Simulation summary

| Compound | Symmetry | System | Theory | Remark | Result |
|---|---|---|---|---|---|
| tetragonal La₁₄InSn | P4/mmm, no. 123 | - | r2SCAN+SOC | - | electronic density of states near the Fermi level (within about 0.4 eV) 1.285 states/eV per atom |
| orthorhombic ZrTa₃Ga₂ | Fmm2, no. 42 | - | BEEF-vdW | doubtful: it includes the strain energy of another functional's geometry | formation energy -0.3 eV atom⁻¹ |
| hexagonal SrHOBr | P6₃mc, no. 186 | (112̄0) slab, 10.4 Å thick layer | DFT (PBEsol) | - | surface energy 0.4 J/m^2 |
| monoclinic GaAl₂P₃ | P2₁, no. 4 | Ga-site Hg, 1 in every 4 substituted | MGGAC | - | computed widest band gap in the vicinity of the Fermi level 2.112 eV; computed electronic gap between occupied and empty levels 0.000 eV |
| alpha-Co₂Si | - | Co-site Al (site 2 of 2), 1 in every 16 substituted | DFT (PBEsol) | - | electronic density of states near the Fermi level (within about 0.4 eV) 0.868 states/eV per atom; spin polarization P close to the Fermi level -9.15 %; M_tot per cell 3.868 μ_B; largest local magnetic moment (spin contribution) 0.401 μ_B |
| cubic V₃Cr₅ | Im3̄m, no. 229 | - | mBEEF | doubtful: it includes the strain energy of another functional's geometry | formation energy 0.1 eV atom⁻¹ |
| tetragonal BaIrRhP₂ | I4̄m2, no. 119 | (100) slab, 5.9 Å thick layer | r2SCAN+SOC | doubtful: it includes the strain energy of another functional's geometry | surface energy 1.1 J/m^2 |
| trigonal In₅AlSb₆ | P3m1, no. 156 | Sb-site S (site 4 of 6), 1 in every 18 substituted | r2SCAN meta-GGA | - | cell length a 4.589 Å; lattice parameter c 22.35 Å; average distance from the dopant site to its 4 nearest neighbors 2.654 Å; atomic volume change ΔΩ/Ω_0 -0.574 % |
| tetragonal Sr₄In₂N | I4₁/amd, no. 141 | Sr-site Ca (13-fold site), 1 in every 16 substituted | HSE03 | - | electronic density of states near the Fermi level (within about 0.4 eV) 0.370 states/eV per atom |
| half-Heusler HoPdBi | - | (110) slab, 4.7 Å thick layer | WC | doubtful: the run may have ended in a false, metastable or unconverged electronic or spin state | net spin moment 1.3 μB/atom |
| rhombohedral Sc₄RhPd₂Au | R3̄m, no. 166 | - | HSE06 hybrid DFT | doubtful: it includes the strain energy of another functional's geometry | formation energy -1.0 eV atom⁻¹ |
| rhombohedral BaSrPtZn | R3m, no. 160 | Sr-site Ca, 1 in every 7 substituted | r2SCAN meta-GGA | - | substitution energy E_sub 0.0 eV |
| rhombohedral IrRh₂Pt | R3̄m, no. 166 | (112̄0) slab, 6.8 Å thick layer | DFT (PBEsol) | - | electronic density of states near the Fermi level (within about 0.2 eV) 1.588 states/eV per atom |
| orthorhombic Zn₃Se₂Te | C222, no. 21 | neutral Se vacancy (site 1 of 3), periodic cell with 24 atoms | optB88-vdW | - | computed widest band gap in the vicinity of the Fermi level 1.476 eV; computed electronic gap between occupied and empty levels 1.476 eV |
| orthorhombic HfCoAs | Pnma, no. 62 | neutral interstitial H atom, periodic cell with 24 atoms | HSE06 hybrid DFT | - | electronic density of states near the Fermi level (within about 0.4 eV) 0.298 states/eV per atom |
| monoclinic SiSe₂ | P2₁/c, no. 14 | Se-site Bi (site 2 of 4), 1 in every 16 substituted | r2SCAN+D3(BJ) | - | M_tot per cell 1 μ_B; largest local magnetic moment (spin contribution) 0.323 μ_B |
| half-Heusler TiPtGe | - | Ge-site Te, 25% Te doping | DFT-LDA | doubtful: the moment doesn't fit the electron count, so bands are partly filled on this k-mesh | M_tot per cell 1.343 μ_B; largest local magnetic moment (spin contribution) 0.317 μ_B |
| tetragonal Fr₂ZnF₅ | P4/mmm, no. 123 | neutral F vacancy (5-fold site), periodic cell with 32 atoms | DFT (PBEsol) | - | electronic density of states near the Fermi level (within about 0.4 eV) 0.691 states/eV per atom |
| rhombohedral CrWN₂ | R3m, no. 160 | (112̄0) slab, 4.3 Å thick layer | HISS | not the ground state | net spin moment 0.8 μB/atom |
| tetragonal MnNi₂Al₃ | P4/mmm, no. 123 | (110) slab, 5.9 Å thick layer | HSE06 hybrid DFT | - | computed energy band gap 0.0 eV |
| CrIr3 | Pm-3m | - | PBEsol+DMFT | - | maximum long-time d-shell magnetic moment in the paramagnetic phase 1.112 μ_B; largest equal-time local magnetic moment of any d shell 2.312 μ_B |
| cubic Ca₃GaO | Pm3̄m, no. 221 | - | r2SCAN+SOC | - | electronic density of states near the Fermi level (within about 0.4 eV) 0.530 states/eV per atom |
| hexagonal BaPdO₃ | P6₃mc, no. 186 | (112̄0) slab, 11.3 Å thick layer | DFT (PBEsol) | - | surface energy 0.7 J/m^2 |
| tetragonal Hf₂Pd₃Ag | P4mm, no. 99 | neutral antisite Hf on the Pd sublattice (next to 1 Ag, 5 Hf and 4 Pd), periodic cell with 24 atoms | DFT (PBEsol) | - | electronic density of states near the Fermi level (within about 0.4 eV) 0.527 states/eV per atom |